Compound, Space group, System, Functional, Result
Sn3In3Au4, P3m1, "Pt on the Au site (site 4 of 4), dopant: Pt, 8.33%", r²SCAN, lattice parameter a 4.508 Å; lattice constant c 13.31 Å; average of the 8 shortest interatomic distances from the doping site 2.790 Å; relative change in volume per atom -1.006 %
Cd2MgTe3, Cc, -, r²SCAN, mh* (harmonic average over directions) 0.302 m_0